DFT results

[MACE-MPA-0 (machine-learned potential)] Fe2Al [P-3m1]: elastic tensor component C44 = 74.78 GPa, Voigt-Reuss-Hill Poisson ratio ν_VRH = 0.314, vL (polycrystal) = 6.718 km/s, speed of sound (shear waves, polycrystal) = 3.498 km/s, Debye characteristic temperature from elastic data = 503.3 K
[PET-OMat-S+D3(BJ) (machine-learned potential)] Zn3Tl2Se6 [R3]: elastic tensor component C44 = 14.32 GPa, frequency of the highest optical mode at Γ in the computed cell = 231.8 cm-1, Voigt-Reuss-Hill Poisson ratio ν_VRH = 0.292, vL (polycrystal) = 3.224 km/s, speed of sound (shear waves, polycrystal) = 1.746 km/s, Debye characteristic temperature from elastic data = 196.4 K
[EAM (force field)] Mg5Ni [P4/mmm] (remark: doubtful: it relaxed to a cell whose proportions differ from the given one's by over 8%): elastic tensor component C44 = 28.17 GPa, Voigt-Reuss-Hill Poisson ratio ν_VRH = 0.311, vL (polycrystal) = 5.473 km/s, speed of sound (shear waves, polycrystal) = 2.868 km/s, Debye characteristic temperature from elastic data = 347.5 K
[PET-OMat-S (machine-learned potential)] MgPb₂S₂Se [P3m1, no. 156]: elastic tensor component C44 = 37.20 GPa, Voigt-Reuss-Hill Poisson ratio ν_VRH = 0.271, vL (polycrystal) = 3.750 km/s, speed of sound (shear waves, polycrystal) = 2.101 km/s, Debye characteristic temperature from elastic data = 238.4 K
[MACE-MPA-0 (machine-learned potential)] Zr₆CN₂ [P3̄1m, no. 162] (remark: doubtful: the cell is unstable against strain in DFT): elastic tensor component C44 = 45.06 GPa, Voigt-Reuss-Hill Poisson ratio ν_VRH = 0.284, vL (polycrystal) = 5.811 km/s, speed of sound (shear waves, polycrystal) = 3.192 km/s, Debye characteristic temperature from elastic data = 414.9 K
[PET-MAD-S 1.6 (machine-learned potential)] Ta₃MoGa₂C₂ [P3m1, no. 156]: elastic tensor component C44 = 113.9 GPa, Voigt-Reuss-Hill Poisson ratio ν_VRH = 0.286, vL (polycrystal) = 4.907 km/s, speed of sound (shear waves, polycrystal) = 2.684 km/s, Debye characteristic temperature from elastic data = 370.4 K
[PET-OMat-S (machine-learned potential)] Mg₄IrPtAl₂ [P6̄m2, no. 187]: elastic tensor component C44 = 49.26 GPa, Voigt-Reuss-Hill Poisson ratio ν_VRH = 0.279, vL (polycrystal) = 4.967 km/s, speed of sound (shear waves, polycrystal) = 2.751 km/s, Debye characteristic temperature from elastic data = 349.0 K
[MACE-MPA-0 (machine-learned potential)] CuMnTe2 [P-4m2]: elastic tensor component C44 = 17.29 GPa, Voigt-Reuss-Hill Poisson ratio ν_VRH = 0.369